First-principles data

| Formula | Functional | Result |
|---|---|---|
| gaseous LaCp3(PH3) | PBE0-D3(BJ) | shortest La-C distance, centre to ligand 2.811 angstrom; longest La-C bond length, centre to ligand 2.853 angstrom; d(La-P), centre to ligand 3.077 angstrom; central La atomic charge from intrinsic atomic orbitals 0.98 e; QTAIM charge on the central La 1.84 e |
| gaseous [La(nPr)3]2 | PBE0-D3(BJ) | shortest La-C distance, centre to ligand 2.487 angstrom; longest La-C bond length, centre to ligand 2.795 angstrom; central La atomic charge from intrinsic atomic orbitals 0.95 e; QTAIM charge on the central La 1.81 e; r(M···M) between the two central atoms 2.882 angstrom |